| Crystal | Symmetry | Case | Functional | Result |
|---|---|---|---|---|
| tetragonal CoFeTi10 | I4/mmm, No. 139 | - | SevenNet-0 (machine-learned potential) | atomic volume 15.9 A^3/atom |
| rhombohedral In2LaCsCl6 | R3, No. 146 | - | HSE06 hybrid DFT | calculated energy band gap 4.42 eV |
| Cs2CuAuCl6 | I4/mmm | - | WC | formation energy -1.36 eV atom⁻¹ |
| CaGeS2O8 | R-3m | - | DFT (PBEsol) | formation energy -1.72 eV atom⁻¹ |
| orthorhombic HfGe | Pnma, No. 62 | - | r2SCAN meta-GGA | formation energy -0.69 eV atom⁻¹ |
| cubic AlIrTaLi | F-43m, No. 216 | - | DFT-LDA | calculated energy band gap 0.33 eV |
| tetragonal Ga2Ir3V | P4/mmm, No. 123 | at 5 GPa | r2SCAN meta-GGA | atomic volume 13.5 A^3/atom |
| orthorhombic BiNi4Hf4Sb3 | Fmm2, No. 42 | - | rVV10 | atomic volume 21.8 A^3/atom |